Calculated properties

## Ta3Cr5 in P4/mmm, on the lattice of V3Cr5
LAK results
computed bandgap energy: 0.0 eV

## HfS$_{6}$Sn$_{2}$ in P-31m
GW (G₀W₀@r2SCAN) results
computed bandgap energy: 1.7 eV

## Hf$_{2}$Mn$_{2}$Si$_{4}$VZr in Cm, uniaxial strain ε = +0.8% along [010]
DFT (r2SCAN) results
computed bandgap energy: 0.0 eV

## AlFe$_{4}$Hf$_{5}$ in P4/mmm
HISS results
computed bandgap energy: 0.0 eV

## Al$_{3}$La$_{2}$Pt$_{4}$Si in P-4m2
DFT (PBEsol) results
computed bandgap energy: 0.0 eV

## FeN$_{2}$Sr in Cmce, under biaxial strain of +0.75% in the (100) plane
mBEEF results
computed bandgap energy: 0.0 eV

## S$_{2}$Se$_{2}$Te$_{2}$Zr$_{3}$ in P-3m1, under biaxial strain of -2% in the (0001) plane
BEEF-vdW results
computed bandgap energy: 0.0 eV

## Ir$_{2}$NiOsTa$_{2}$Zn$_{2}$ in C222, external pressure of 10 GPa
MVS results
computed bandgap energy: 0.0 eV

## BiSbTe$_{3}$ in C2/m
hybrid DFT (HSE06) results
computed bandgap energy: 0.0 eV

## C6H10F6N2Si in P2/c, at 2 GPa
HSE06+D3 results
computed bandgap energy: 5.4 eV

## Mn$_{8}$ReW$_{3}$ in P3m1
SCAN results
computed bandgap energy: 0.0 eV

## Ge$_{5}$S$_{2}$Se$_{2}$Te in R3m
hybrid DFT (HSE06) results
computed bandgap energy: 0.6 eV